crystal & space group & method & incompressibility [GPa] \\
\hline
In2Ag2MgBa & P-3m1 & HSE06 & 43 \\
AlPSnS & P3m1 & rVV10 & 34 \\
PtMo2S6 & C2/m & rVV10 & 54 \\
GaCo6Mo & P4/mmm & PBEsol & 264 \\
ordered Hf0.5Zr1.5Pd & P4mm & SevenNet-0 (machine-learned potential) & 128 \\
NbGaBa2O6 & Fm-3m & MACE-MPA-0+D3(BJ) (machine-learned potential) & 152 \\
Th4SiGe3Se4 & C2/m & PBEsol & 100 \\
Co4ZrMg & F-43m & EAM (force field) & 158 \\